[RPBE] HfTi₅N₅ (010) surface (space group C2/m): adsorption energy of atomic hydrogen at the GGA-RPBE level = -0.50 eV
[RPBE] ScAg2In (space group Fm-3m), (110) surface, slab: large: adsorption energy of atomic hydrogen at the GGA-RPBE level = -0.22 eV, ΔE_CO* (RPBE) = -1.09 eV, H adsorption energy minus CO adsorption energy (RPBE) = 0.87 eV